DFT results

Compound, Space group, Case, Functional, Remark, Result, experiment
NbMo3C2N2, P3m1, +2.4% (0001) biaxial strain, PBEsol, -, electronic density of states near the Fermi level (within about 0.2 eV) 0.294 states/eV per atom, -
TiWO5, Amm2, +1.2% (010) biaxial strain, r²SCAN, -, electronic density of states near the Fermi level (within about 0.2 eV) 0.054 states/eV per atom; energy relative to the unstrained structure 5.549 meV/atom; ⟨σ∥⟩ (tension positive) 5.578 GPa, -
rock salt lanthanum monotelluride, -, "under biaxial strain of +1.5% in the (110) plane, other dimensions fixed", r²SCAN, -, electronic density of states near the Fermi level (within about 0.2 eV) 0.712 states/eV per atom; ⟨vF⟩ 6.343 10⁵ m/s; energy relative to the unstrained structure 5.999 meV/atom; ⟨σ∥⟩ (tension positive) 1.810 GPa, -
NiAs-type manganese monoarsenide, -, -, LAK, -, electronic density of states near the Fermi level (within about 0.2 eV) 0.416 states/eV per atom; ⟨vF⟩ 5.707 10⁵ m/s; spin polarisation of the electronic states near the Fermi level 7.22 %; maximum local spin moment 3.641 μ_B, "ordered moment 3.5 μB (NiAs type, powder, for Mn, 130 K, magnetic form factor extrapolated to zero scattering vector, neutron diffraction)"
Rb2CdHfS4, P-6m2, -, SCAN, "doubtful: the average over energy may be far from the value at the Fermi level itself, and can even change the other way", electronic density of states near the Fermi level (within about 0.2 eV) 0.430 states/eV per atom, -
HfTiN2, P-6m2, -, PBE, -, electronic density of states near the Fermi level (within about 0.2 eV) 0.261 states/eV per atom, -
PdNiCuAg, Cm, -, LDA, -, electronic density of states near the Fermi level (within about 0.2 eV) 0.929 states/eV per atom; ⟨vF⟩ 2.725 10⁵ m/s; spin polarisation of the electronic states near the Fermi level -37.12 %; maximum local spin moment 0.246 μ_B, -
MnCoB8, P2/m, "under biaxial strain of +3% in the (001) plane, other dimensions fixed", PBE, -, electronic density of states near the Fermi level (within about 0.2 eV) 0.341 states/eV per atom; spin polarisation of the electronic states near the Fermi level 2.51 %; maximum local spin moment 0.618 μ_B; ⟨σ∥⟩ (tension positive) 14.67 GPa, -
Pd (palladium), -, -, WC, -, electronic density of states near the Fermi level (within about 0.2 eV) 2.111 states/eV per atom; ⟨vF⟩ 2.985 10⁵ m/s, -
GaAlPSb, R3m, on the lattice of GaAlAsSb, PW91, doubtful, electronic density of states near the Fermi level (within about 0.2 eV) 0.042 states/eV per atom, -
TaReTe4, P-6m2, -, r²SCAN, -, electronic density of states near the Fermi level (within about 0.2 eV) 0.740 states/eV per atom, -
TiIrO3, R3c, at 5 GPa, r²SCAN, -, electronic density of states near the Fermi level (within about 0.2 eV) 0.507 states/eV per atom; spin polarisation of the electronic states near the Fermi level 97.45 %; maximum local spin moment 0.611 μ_B, -
TaSe2 (tantalum(IV) selenide), -, "two-dimensional structure, +1.2% in-plane biaxial strain", PBE, -, electronic density of states near the Fermi level (within about 0.2 eV) 0.822 states/eV per atom; energy relative to the unstrained structure 3.908 meV/atom; avg. in-plane σ2D (tension > 0) 1.507 N/m, -
Pb2FeHgO4, P4/mmm, -, r²SCAN, -, electronic density of states near the Fermi level (within about 0.2 eV) 0.108 states/eV per atom; spin polarisation of the electronic states near the Fermi level -12.36 %; maximum local spin moment 2.855 μ_B, -
Y2PdInPb4, P4/mmm, -, PBE, -, electronic density of states near the Fermi level (within about 0.2 eV) 0.530 states/eV per atom, -
Ta6AgAl, Pm-3, -0.75% biaxial strain in the (001) plane, PBE, -, electronic density of states near the Fermi level (within about 0.2 eV) 1.328 states/eV per atom, -
CoNiCu2, Pmm2, "uniaxial strain ∥ [001]: +1.5%, transverse dimensions constant", r²SCAN, -, electronic density of states near the Fermi level (within about 0.2 eV) 0.686 states/eV per atom; ⟨vF⟩ 3.643 10⁵ m/s; spin polarisation of the electronic states near the Fermi level -49.73 %; maximum local spin moment 1.986 μ_B, -
Fe2CoNiB2, Fmm2, -, WC, -, electronic density of states near the Fermi level (within about 0.2 eV) 1.047 states/eV per atom; spin polarisation of the electronic states near the Fermi level -26.25 %; maximum local spin moment 1.436 μ_B, -
Mn3Fe3Ga2, Amm2, +1.5% (010) biaxial strain, PBEsol, -, electronic density of states near the Fermi level (within about 0.2 eV) 0.985 states/eV per atom; spin polarisation of the electronic states near the Fermi level 30.80 %; maximum local spin moment 1.867 μ_B; energy relative to the unstrained structure 5.272 meV/atom; ⟨σ∥⟩ (tension positive) 5.067 GPa, -
AuIn, Cmmm, at 3 GPa, PW91, -, electronic density of states near the Fermi level (within about 0.2 eV) 0.265 states/eV per atom; ⟨vF⟩ 13.02 10⁵ m/s, -
ZrIr4Ag, F-43m, -, LDA, -, electronic density of states near the Fermi level (within about 0.2 eV) 1.087 states/eV per atom, -
HfTe2 (hafnium(IV) telluride), P-3m1, -, PBE, -, electronic density of states near the Fermi level (within about 0.2 eV) 0.301 states/eV per atom; ⟨vF⟩ 5.088 10⁵ m/s, -
TiNi (titanium nickelide), P4/nmm, -, r²SCAN, -, electronic density of states near the Fermi level (within about 0.2 eV) 1.192 states/eV per atom, -
WGeSi, I4mm, -3% (001) biaxial strain, SCAN, -, electronic density of states near the Fermi level (within about 0.2 eV) 0.144 states/eV per atom, -